Calculated properties

compound  case  theory  remark  ETS relative to the separated reactants [eV]  surface reaction barrier starting from the adsorbed state [eV]
clean copper (111) surface  reaction [C4H9O3P]H* + Hf(MeCp)2Me(OMe) → [C4H9O3P]Hf(MeCp)2(OMe)* + CH4 (Hf(MeCp)2Me(OMe) = methoxo(methyl)bis(methylcyclopentadienyl)hafnium) at a full inhibitor layer of butylphosphonic acid (bound by BuPO3H2 → PC4H10O3* + ½ H2; 5.4 per nm²), 1.48 nm² cell  optB88-vdW//r2SCAN+rVV10  not checked against measurements; from a constrained structure, not a true saddle  4.27  5.04